DFT results

Task: estimate the r²SCAN+U+rVV10 shifted to the HSE06 gap result for TlVAsI6 (space group P312).
Answer: refractive index n (λ → ∞) 2.52, clamped-ion dielectric permittivity ε(∞) 6.37, optical constant n at 589 nm 2.85, birefringence Δn at long wavelengths 0.042, 589 nm birefringence 0.077 and energy at which direct absorption first reaches 1 per micrometre 2.38 eV

Task: estimate the r²SCAN+rVV10 shifted to the HSE06 gap result for CuAlSnSe4 (space group I-4).
Answer: refractive index n (λ → ∞) 2.78, clamped-ion dielectric permittivity ε(∞) 7.72, optical constant n at 589 nm 3.32, birefringence Δn at long wavelengths 0.007, 589 nm birefringence 0.077 and energy at which direct absorption first reaches 1 per micrometre 1.67 eV